Simulation summary

Task: estimate the PBEsol+DMFT result for 2H-NbS₂ (P6₃/mmc, #194) (sheared by +6.75% between the [11̄00] and [0001] axes).
Answer: largest lasting moment of a d shell in the paramagnet 0.246 μB, largest instantaneous moment of a d shell 1.691 μB and mass enhancement of the quasiparticles 1.168

Q: What does PBEsol+DMFT give for Y3RuNi2 (P4/mmm)?
A: The largest lasting moment of a d shell in the paramagnet is 0.070 μB, the largest instantaneous moment of a d shell is 1.453 μB and the mass enhancement of the quasiparticles is 1.205.

Q: What does PBEsol+DMFT give for cubic Mn₂FeGa (biaxially strained by -3% in the (001) plane, cell otherwise fixed)?
A: The largest lasting moment of a d shell in the paramagnet is 2.577 μB and the largest instantaneous moment of a d shell is 2.984 μB.

Task: estimate the PBEsol+DMFT result for Rh (P6₃/mmc, #194) (ε_biax = -1% in the (0001) plane).
Answer: largest lasting moment of a d shell in the paramagnet 0.147 μB, largest instantaneous moment of a d shell 1.326 μB and mass enhancement of the quasiparticles 1.225

Task: estimate the PBEsol+DMFT result for PdMn8 (I4/mmm).
Answer: largest lasting moment of a d shell in the paramagnet 0.686 μB, largest instantaneous moment of a d shell 2.198 μB and mass enhancement of the quasiparticles 1.771

Task: estimate the PBEsol+DMFT result for Pt₅Pd (P4/mmm, #123).
Answer: largest lasting moment of a d shell in the paramagnet 0.078 μB, largest instantaneous moment of a d shell 0.751 μB and mass enhancement of the quasiparticles 1.016

Task: estimate the PBEsol+DMFT result for TiNbAlC (P6₃mc, #186).
Answer: largest lasting moment of a d shell in the paramagnet 0.065 μB, largest instantaneous moment of a d shell 1.692 μB and mass enhancement of the quasiparticles 1.090

Task: estimate the PBEsol+DMFT result for ScHfPtPd (F4̄3m, #216).
Answer: largest lasting moment of a d shell in the paramagnet 0.012 μB, largest instantaneous moment of a d shell 0.771 μB and mass enhancement of the quasiparticles 1.005

Task: estimate the PBEsol+DMFT result for Ba₂LaRuO₆ (R3̄, #148) (ε_biax = -0.75% in the (0001) plane) (remark: not the ground state).
Answer: largest lasting moment of a d shell in the paramagnet 2.382 μB and largest instantaneous moment of a d shell 2.696 μB

Q: What does PBEsol+DMFT give for Cs₂KRuH₆ (Fm3̄m, #225)?
A: The largest lasting moment of a d shell in the paramagnet is 1.056 μB and the largest instantaneous moment of a d shell is 1.506 μB.

Task: estimate the PBEsol+DMFT result for VN (P6̄2m, #189) (lattice parameters set to TiN values).
Answer: largest lasting moment of a d shell in the paramagnet 0.119 μB, largest instantaneous moment of a d shell 1.719 μB and mass enhancement of the quasiparticles 1.329

Task: estimate the PBEsol+DMFT result for K₂TiH₆ (P6̄2m, #189) (lattice parameters set to K₂HfH₆ values).
Answer: largest lasting moment of a d shell in the paramagnet 0.000 μB and largest instantaneous moment of a d shell 1.560 μB

Q: What does PBEsol+DMFT give for TiNbMoSi₅ (P4/mmm, #123)?
A: The largest lasting moment of a d shell in the paramagnet is 0.186 μB, the largest instantaneous moment of a d shell is 1.753 μB and the mass enhancement of the quasiparticles is 1.114.

Task: estimate the PBEsol+DMFT result for Sc2NbB6 (P6/mmm).
Answer: largest lasting moment of a d shell in the paramagnet 0.089 μB, largest instantaneous moment of a d shell 1.672 μB and mass enhancement of the quasiparticles 1.021

Q: What does PBEsol+DMFT give for TiO (P6̄m2, #187)?
A: The largest lasting moment of a d shell in the paramagnet is 0.041 μB and the largest instantaneous moment of a d shell is 1.450 μB.

Q: What does PBEsol+DMFT give for PdAu₂In (P4/mmm, #123)?
A: The largest lasting moment of a d shell in the paramagnet is 0.018 μB, the largest instantaneous moment of a d shell is 0.645 μB and the mass enhancement of the quasiparticles is 1.010.

Task: estimate the PBEsol+DMFT result for YTiS (P4/nmm, #129).
Answer: largest lasting moment of a d shell in the paramagnet 0.563 μB, largest instantaneous moment of a d shell 1.711 μB and mass enhancement of the quasiparticles 1.637

Q: What does PBEsol+DMFT give for La2Rh4NiPdB2 (I4/mmm)?
A: The largest lasting moment of a d shell in the paramagnet is 0.037 μB, the largest instantaneous moment of a d shell is 1.201 μB and the mass enhancement of the quasiparticles is 1.090.

Task: estimate the PBEsol+DMFT result for A15 Mo₃Sn (ε_biax = -0.8% in the (110) plane).
Answer: largest lasting moment of a d shell in the paramagnet 0.093 μB, largest instantaneous moment of a d shell 1.765 μB and mass enhancement of the quasiparticles 1.119

Q: What does PBEsol+DMFT give for TaVCN (Imm2, #44)?
A: The largest lasting moment of a d shell in the paramagnet is 0.270 μB, the largest instantaneous moment of a d shell is 1.747 μB and the mass enhancement of the quasiparticles is 1.215.

Q: What does PBEsol+DMFT give for BaNiSn₃ (I4mm, #107) (ε_biax = -1% in the (001) plane)?
A: The largest lasting moment of a d shell in the paramagnet is 0.042 μB, the largest instantaneous moment of a d shell is 0.939 μB and the mass enhancement of the quasiparticles is 1.093.

Task: estimate the PBEsol+DMFT result for D019 MoCo3 (P63/mmc).
Answer: largest lasting moment of a d shell in the paramagnet 0.260 μB, largest instantaneous moment of a d shell 1.770 μB and mass enhancement of the quasiparticles 1.566

Q: What does PBEsol+DMFT give for CuMoO₄-III (P1̄, #2) (biaxially strained by -4.5% in the (010) plane, cell otherwise fixed) (remark: not the ground state)?
A: The largest lasting moment of a d shell in the paramagnet is 0.827 μB and the largest instantaneous moment of a d shell is 0.946 μB.

Q: What does PBEsol+DMFT give for Ni₃In (P6₃/mmc, #194) (ε_biax = +4.5% in the (112̄0) plane)?
A: The largest lasting moment of a d shell in the paramagnet is 0.224 μB, the largest instantaneous moment of a d shell is 1.013 μB and the mass enhancement of the quasiparticles is 1.978.